Ru5CuAl6 (space group Immm) by DFT (r2SCAN) => mean Bader charge (Ru) -2.30 e, mean Bader charge (Cu) -0.60 e, mean Bader charge (Al) 2.01 e
YSc4Rh2 (space group P21/m) by DFT (r2SCAN) => mean Bader charge (Y) 1.42 e, mean Bader charge (Sc) 1.13 e, mean Bader charge (Rh) -2.98 e
K2CaCdBi2 (space group Ibam) by r²SCAN+rVV10 => mean Bader charge (K) 0.75 e, mean Bader charge (Ca) 1.33 e, mean Bader charge (Cd) 0.14 e, mean Bader charge (Bi) -1.49 e
NaPr(SeO4)2 (space group P-1) by DFT (r2SCAN) => mean Bader charge (Na) 0.92 e, mean Bader charge (Pr) 2.37 e, mean Bader charge (Se) 2.98 e, mean Bader charge (O) -1.16 e
Cu2Ti3Nb(PO4)6 (space group R3) by r²SCAN+U => mean Bader charge (Cu) 0.89 e, mean Bader charge (Ti) 2.40 e, mean Bader charge (Nb) 2.95 e, mean Bader charge (P) 3.91 e, mean Bader charge (O) -1.47 e
Y3SbP2 (space group P-3m1) by DFT (r2SCAN) => mean Bader charge (Y) 1.81 e, mean Bader charge (Sb) -1.63 e, mean Bader charge (P) -1.90 e
Sr3VN3 (space group P63/m) by DFT (r2SCAN) => mean Bader charge (Sr) 1.42 e, mean Bader charge (V) 1.08 e, mean Bader charge (N) -1.78 e
LiTlSrCl4 (space group P21/m) by r²SCAN+rVV10 => mean Bader charge (Li) 0.89 e, mean Bader charge (Tl) 0.78 e, mean Bader charge (Sr) 1.63 e, mean Bader charge (Cl) -0.82 e
Ca4PdO6 (space group R-3c) by DFT (r2SCAN) => mean Bader charge (Ca) 1.57 e, mean Bader charge (Pd) 1.34 e, mean Bader charge (O) -1.27 e
Ca5Pd2Sn (space group I4/mcm) by DFT (r2SCAN) => mean Bader charge (Ca) 1.28 e, mean Bader charge (Pd) -1.90 e, mean Bader charge (Sn) -2.60 e
Sr4Au5Zn2 (space group P2/m) by DFT (r2SCAN) => mean Bader charge (Sr) 1.42 e, mean Bader charge (Au) -1.05 e, mean Bader charge (Zn) -0.20 e
BaIrZn2In (space group P4/mmm) by DFT (r2SCAN) => mean Bader charge (Ba) 1.25 e, mean Bader charge (Ir) -1.43 e, mean Bader charge (Zn) 0.05 e, mean Bader charge (In) 0.08 e
Rb4B9S9 (space group P-1) by DFT (r2SCAN) => mean Bader charge (Rb) 0.85 e, mean Bader charge (B) 0.89 e, mean Bader charge (S) -1.27 e
TlCuF5 (space group C2/c) by r²SCAN+U => mean Bader charge (Tl) 1.96 e, mean Bader charge (Cu) 1.50 e, mean Bader charge (F) -0.69 e
Y2BrCl2 (space group C2/m) by r²SCAN+rVV10 => mean Bader charge (Br) -0.75 e, mean Bader charge (Cl) -0.81 e
P-phase sodium niobate by DFT (r2SCAN) => mean Bader charge (Na) 0.89 e, mean Bader charge (Nb) 2.88 e, mean Bader charge (O) -1.26 e
RbPtNp2S4 (space group Cmcm) by DFT (r2SCAN) => mean Bader charge (Rb) 0.81 e, mean Bader charge (Pt) -0.21 e, mean Bader charge (Np) 1.88 e, mean Bader charge (S) -1.09 e
lanthanum scandate (space group P63/mmc) by DFT (r2SCAN) => mean Bader charge (La) 2.14 e, mean Bader charge (Sc) 2.08 e, mean Bader charge (O) -1.40 e
Y5Ru2In2 (space group Cmce) by DFT (r2SCAN) => mean Bader charge (Y) 1.47 e, mean Bader charge (Ru) -2.24 e, mean Bader charge (In) -1.42 e
GdYZr2Sb2 (space group I4mm) by r²SCAN+rVV10 => mean Bader charge (Gd) 1.29 e, mean Bader charge (Y) 1.50 e, mean Bader charge (Zr) 0.58 e, mean Bader charge (Sb) -1.97 e
La5Ni2Au2 (space group Cmce) by DFT (r2SCAN) => mean Bader charge (La) 1.19 e, mean Bader charge (Ni) -1.41 e, mean Bader charge (Au) -1.57 e
C16H18Cu4I4N6 (space group P-1) by r²SCAN+rVV10 => mean Bader charge (Cu) 0.55 e, mean Bader charge (C) 0.28 e, mean Bader charge (N) -0.98 e, mean Bader charge (H) 0.07 e, mean Bader charge (I) -0.49 e
Sr2Au4Zn5 (space group Fmmm) by DFT (r2SCAN) => mean Bader charge (Sr) 1.43 e, mean Bader charge (Au) -0.97 e, mean Bader charge (Zn) 0.21 e
AgZn3Ga4 (space group C2/m) by DFT (r2SCAN) => mean Bader charge (Ag) -0.32 e, mean Bader charge (Zn) 0.12 e, mean Bader charge (Ga) -0.01 e
Li4Y3US8 (space group R-3m) by DFT (r2SCAN) => mean Bader charge (Li) 0.91 e, mean Bader charge (Y) 2.00 e, mean Bader charge (U) 1.94 e, mean Bader charge (S) -1.45 e
PtAgAu4 (space group Cmc21) by DFT (r2SCAN) => mean Bader charge (Pt) -0.18 e, mean Bader charge (Ag) 0.28 e, mean Bader charge (Au) -0.03 e
cryolithionite (Na1.5Li1.5AlF6) by DFT (r2SCAN) => mean Bader charge (Na) 0.91 e, mean Bader charge (Li) 0.91 e, mean Bader charge (Al) 2.64 e, mean Bader charge (F) -0.89 e
Sr2AgGe2Si (space group Fmmm) by DFT (r2SCAN) => mean Bader charge (Sr) 1.40 e, mean Bader charge (Ag) -0.61 e, mean Bader charge (Ge) -0.82 e, mean Bader charge (Si) -0.55 e
La2Cu2O2TeS (space group P4mm) by DFT (r2SCAN) => mean Bader charge (La) 2.03 e, mean Bader charge (Cu) 0.34 e, mean Bader charge (O) -1.35 e, mean Bader charge (Te) -0.92 e, mean Bader charge (S) -1.12 e
RbYBeTe3 (space group Cmcm) by r²SCAN+rVV10 => mean Bader charge (Rb) 0.80 e, mean Bader charge (Y) 1.86 e, mean Bader charge (Be) 1.52 e, mean Bader charge (Te) -1.40 e
Zr4Cu3 (space group I4/mmm) by DFT (r2SCAN) => mean Bader charge (Cu) -0.90 e
Ba3Pt2 (space group P-3m1) by DFT (r2SCAN) => mean Bader charge (Ba) 1.12 e, mean Bader charge (Pt) -1.68 e